SnSeS (P1), +1% biaxial strain in the (001) plane
functional: r2SCAN+D3(BJ)
electron band mass: 0.33 m₀

KCsTeCl6 (F-43m), +1.5% biaxial strain in the (111) plane
functional: vdW-DF-C09
remark: doubtful
electron band mass: 0.51 m₀

WMoO6, sheet, -2% uniaxial strain in its plane, at right angles to a shortest lattice vector
functional: PBE
electron band mass: 0.38 m₀

high quartz (silicon dioxide), -1% biaxial strain in the (10-10) plane
functional: SCAN
electron band mass: 0.53 m₀
experiment: SiO2 (amorphous): electron mass 0.5 m_e (film, tunnelling effective mass, thermally grown thin oxide, Fowler-Nordheim tunnelling)

In7P6As (R3m), +1.6% biaxial strain in the (0001) plane
functional: PBEsol
remark: doubtful: the gap is so narrow that the bands may be inverted
electron band mass: 0.02 m₀

Zn5S2SeTe2 (I-4m2)
functional: LDA
electron band mass: 0.12 m₀

Mo3WO12 (Pm), +4.5% biaxial strain in the (001) plane, other dimensions held
functional: PBE
electron band mass: 1.62 m₀

SiGe3C4 (P-43m)
functional: GFN1-xTB (tight binding)
electron band mass: 0.52 m₀

LuAlO3 (P3m1)
functional: MS2
electron band mass: 0.36 m₀

Zn2MgO3 (Cm), +1.2% biaxial strain in the (100) plane
functional: PBEsol
electron band mass: 0.21 m₀

LiF (Fm-3m), +1.6% uniaxial strain along [001]
functional: WC
electron band mass: 0.88 m₀

wurtz-stannite GaCd2AgS4
functional: SCAN
remark: doubtful: the cell isn't fully relaxed
electron band mass: 0.16 m₀

SnGeO3 (C2/m)
functional: vdW-DF-cx
electron band mass: 0.45 m₀

PtHfSe4 (P2/m)
functional: vdW-DF2
remark: doubtful: the gap is so narrow that the bands may be inverted
electron band mass: 0.31 m₀

spinel lithium zinc niobate
functional: PBEsol
electron band mass: 0.87 m₀

InScO3 (R3c)
functional: PBE
electron band mass: 0.40 m₀

SnZrBa2O6 (P4/mmm), +2.4% biaxial strain in the (001) plane
functional: PBEsol
electron band mass: 0.31 m₀

LiH2OCl (Cmcm), +1.5% biaxial strain in the (100) plane
functional: r²SCAN
electron band mass: 0.47 m₀

ZrHfGe2O8 (I-4), +0.5% uniaxial strain along [110]
functional: PBE
remark: doubtful
electron band mass: 0.81 m₀

Ge2SeTe (Cm), +1% biaxial strain in the (010) plane
functional: GLLB-SC
electron band mass: 0.27 m₀

Ga2Al2P3As (Pm)
functional: PBE
remark: doubtful
electron band mass: 0.31 m₀

TiHfPb2Se6 (Pmm2)
functional: r²SCAN
remark: doubtful
electron band mass: 0.88 m₀

ZrSi2O6 (C222), at 12 GPa
functional: PBE
electron band mass: 0.77 m₀

La2TiBiO6 (R3)
functional: PBE+U
electron band mass: 4.71 m₀